tetragonal BaPd2Sb2 in P4/mmm, (001) biaxial strain, ε = +1% by GGA-PBEsol => strain normal to the (001) plane -0.813 %
tetragonal Ti3Cu2Al2 in I4mm, (001) biaxial strain, ε = -1.5% by r²SCAN => strain normal to the (001) plane 1.745 %
LaIrIn5 in P4/mmm, +0.8% biaxial strain in the (001) plane by GGA-PBEsol => strain normal to the (001) plane -0.669 %
chalcopyrite CuGaTe2, (001) biaxial strain, ε = +0.8% by GGA-PBE => strain normal to the (001) plane -0.879 %
chalcopyrite ZnSiAs2, (001) biaxial strain, ε = -3% by GGA-PBEsol => strain normal to the (001) plane 2.889 %
tetragonal NaLuO2 in I41/amd, (001) biaxial strain, ε = +0.75% by GGA-PBE => strain normal to the (001) plane -0.722 %
alpha-cristobalite-like CO2, (001) biaxial strain, ε = -2.4% by GGA-PBEsol => strain normal to the (001) plane 1.461 %
tetragonal Ba2ZrPbO6 in P4/mmm, (001) biaxial strain, ε = +1.2% by GGA-PBEsol => strain normal to the (001) plane -0.639 %
tetragonal ordered Hf0.25Zr0.75O2 in P-4m2, (001) biaxial strain, ε = +1.5% by GGA-PBE => strain normal to the (001) plane -0.563 %
tetragonal Mn2OSe in P-4m2, (001) biaxial strain, ε = +1% by GGA-PBEsol => strain normal to the (001) plane -1.526 %
rutile-type VF2, (001) biaxial strain, ε = +0.5% by GGA-PBEsol => strain normal to the (001) plane -0.434 %
tetragonal Fe2Co2N in P4/mmm, (001) biaxial strain, ε = -3.6% by GGA-PBE => strain normal to the (001) plane 2.470 %
tetragonal ordered Hf0.5Zr0.5Se2 in I-4m2, (001) biaxial strain, ε = +1.5% by GGA-PBEsol => strain normal to the (001) plane -0.780 %
tetragonal CaCu2O2 in I41/amd, (001) biaxial strain, ε = +1% by GGA-PBE (remark: doubtful) => strain normal to the (001) plane -0.656 %
tetragonal CuSn5O6 in P4mm, (001) biaxial strain, ε = -1.2% by rev-vdW-DF2 => strain normal to the (001) plane 1.119 %
tetragonal SnO, (001) biaxial strain, ε = +3.6% by PBE+D3(BJ) (remark: doubtful) => strain normal to the (001) plane -2.747 %
rutile-type TaO2, (001) biaxial strain, ε = +1% by r²SCAN => strain normal to the (001) plane -0.759 %
tetragonal ordered Ga0.5Al0.5N in P4/mmm, (001) biaxial strain, ε = -0.8% by GGA-PBEsol => strain normal to the (001) plane 0.723 %
Cs2BrI in P4/mmm, -1.5% biaxial strain in the (001) plane by GGA-PBE => strain normal to the (001) plane 0.620 %
tetragonal PtS, (001) biaxial strain, ε = +0.75% by GGA-PBEsol => strain normal to the (001) plane -0.632 %
orthorhombic PdSeS in Pca21, (001) biaxial strain, ε = +1.6% by rev-vdW-DF2 => strain normal to the (001) plane -5.194 %
sphalerite ZnSe, (001) biaxial strain, ε = +0.5% by GGA-PBE (remark: doubtful) => strain normal to the (001) plane -0.559 %
tetragonal ordered Hf0.2Zr0.8O2 in I4/m, (001) biaxial strain, ε = -0.75% by GGA-PBEsol => strain normal to the (001) plane 0.299 %
ThCr2Si2-type BaFe2As2, (001) biaxial strain, ε = -1.2% by GGA-PBEsol => strain normal to the (001) plane 1.683 %